First-principles data

According to r2SCAN meta-GGA, CoSi$_2$(111) (Si-terminated)/3C-SiC(111) (Si-terminated) CSL interface with Cu in place of Co (substituting for Co 1.9 Å from the interface plane, one solute atom per 1.10 nm², matched at 9:13 surface cells, rotated by 13.9°, SiC strained by 1.5% and 1.5%) (remark: not checked against measurements; an idealized interface, with no sites tried inside the SiC) has an energy change on moving the solute from a substitutional site in bulk CoSi$_2$ to the segregation site of -0.28 eV.